First-principles data

Calculations on monoclinic TiV$_3$Co$_4$Si$_4$ (Pm, #6) with GGA-PBEsol yield a formation energy of -0.72 eV/atom. With GGA-PBEsol, we obtain for rhombohedral CdCo$_2$SnO$_6$ (R3, #146) (lattice parameters set to CdTi$_2$SnO$_6$ values) a mean distance to the nearest neighbour of 1.982 Å and a mean distance from the Co site to its 6 nearest neighbours of 2.003 Å. Calculations on trigonal In$_4$P$_3$As (P3m1, #156) with GGA-PBEsol yield a shear modulus (Hill average) of 30.21 GPa, a Young's modulus (Hill average) of 78.22 GPa, an elastic constant C11 of 107.5 GPa, an elastic constant C12 of 46.90 GPa and an elastic constant C13 of 34.63 GPa. With rev-vdW-DF2, we obtain for Au2AgInSn4 (P2/m) a density of states within about 0.2 eV of the Fermi level of 0.460 states/eV per atom. With GGA-PBEsol, we obtain for a sheet of Si2AsP (+2% biaxial strain in its plane) (remark: doubtful) an ionization potential of 5.63 eV. With revPBE, we obtain for tetragonal aluminum niobate (P-4m2, #115) (remark: doubtful: it includes the strain energy of another functional's geometry) a formation energy of -2.46 eV/atom. Calculations on a 2D slab of hafnium diselenide (uniaxial strain of +2.4% in the sheet plane, transverse to the shortest primitive vector, no Poisson relaxation) with MACE-MPA-0 (machine-learned potential) (remark: without LO-TO splitting) yield a highest zone-center phonon of 203 cm-1. Calculations on Pt7Li (Fm-3m) with GFN1-xTB (tight binding) yield a longitudinal speed of sound in a polycrystal of 3.428 km/s, a transverse speed of sound in a polycrystal of 1.234 km/s and an elastic Debye temperature of 166.9 K. Calculations on double perovskite La2CrFeO6 (R-3) (-3% uniaxial strain along [0001]) with MACE-MPA-0 (machine-learned potential) (remark: not the ground state) yield a volume of 12.2 Å³/atom. Calculations on monoclinic BaCaHf$_2$O$_6$ (Pm, #6) (uniaxial [010] strain of +0.75%) with GGA-PBEsol yield a volume of 14.1 Å³/atom. In the lab, SnO2 (P42/mnm) shows a band gap of 3.5 eV (approximate). With DFT-LDA, we obtain for monoclinic tin dioxide (Cc, #9) a theoretical smallest direct gap of 2.027 eV. With DFT-LDA, we obtain for trigonal TiSSe (P3m1, #156) a density of states within about 0.2 eV of the Fermi level of 0.275 states/eV per atom and a mean Fermi velocity of 3.700 10⁵ m/s. Calculations on trigonal In$_3$P$_2$As (P3m1, #156) (biaxially strained by +2% in the (0001) plane) with DFT-LDA yield a volume of 26.3 Å³/atom. Calculations on hexagonal LuZn$_3$PAs$_2$ (P-6m2, #187) (uniaxial [0001] strain of +0.5%) with rev-vdW-DF2 yield an electron effective mass of 0.07 m_e. With r²SCAN, we obtain for rhombohedral Ti$_3$HfCN$_3$ (R3m, #160) (biaxially strained by +1.5% in the (0001) plane) a strain normal to the (0001) plane of -0.919 %. With PET-OMat-S+D3(BJ) (machine-learned potential), we obtain for a 2D slab of BiSb$_5$Te$_9$ (uniaxial strain of +2% in the sheet plane, transverse to the shortest primitive vector) an energy relative to the unstrained cell of 1.886 meV/atom and a uniaxial stress, positive in tension of 0.924 N/m.